| Formula | Space group | Theory | Remark | E_form [eV/atom] |
|---|---|---|---|---|
| Cs2WI6 | No. 225 | PBEsol | - | -0.92 |
| MgHg2S3 | No. 9 | PBEsol | - | -0.58 |
| Si2H2Cl4 | No. 14 | r2SCAN+rVV10 | - | -0.91 |
| Sn4SSe6Te | No. 156 | r2SCAN+SOC | doubtful: it includes the strain energy of another functional's geometry | -0.37 |
| TaNb3As2Bi2 | No. 8 | PET-MAD-S 1.6 (machine-learned potential) | - | -0.22 |
| ZrV3Co4Ge4 | No. 6 | LDA | doubtful: it includes the strain energy of another functional's geometry | -0.44 |
| Al7N2P5 | No. 119 | LAK | - | -0.76 |
| ZrPd2Cu | I4/mmm | PBEsol | - | -0.63 |
| Y2IrCu3 | No. 166 | PET-OMat-S (machine-learned potential) | - | -0.41 |
| AuCo2Sn2 | No. 51 | PBEsol | - | -0.14 |
| Mn4Pd4Pt5 | No. 87 | PBEsol | - | -0.23 |
| InGa4AlN6 | No. 143 | LDA | - | -0.78 |